DFT results

| Crystal | Symmetry | Method | Result |
|---|---|---|---|
| tetragonal Fe₂NiPb | P4/mmm, tetragonal | DFT (r2SCAN) | mean atomic volume 14 Å3/atom |
| monoclinic CoHf₃NiSi₄ | Cm, monoclinic | DFT (r2SCAN) | electronic density of states near the Fermi level (within about 0.2 eV) 0.486 states/eV per atom |